At the PBEsol on r2SCAN+rVV10 geometries level, anatase TiO2 co-doped with 2 Sc and 1 W on Ti sites per 8 formula units (most stable of the configurations considered, cell and ions relaxed without stress, Cm (No. 8), a ≤ b along the ideal anatase axes) (remark: not checked against measurements) shows a mean Born effective charge of W along a of 6.95 e, a mean Born effective charge of W along b of 7.25 e, a mean Born effective charge of W along c of 7.51 e, a mean Born effective charge of O along a of -3.03 e, a mean Born effective charge of O along b of -2.97 e and a mean Born effective charge of O along c of -2.64 e.